GGA-PBEsol gives Ga$_{2}$HfMo$_{2}$Sc (No. 38) (-1.5% uniaxial strain along [010]) (remark: doubtful: the average over energy may be far from the value at the Fermi level itself, and can even change the other way) a density of states within about 0.4 eV of the Fermi level of 0.716 states/eV per atom.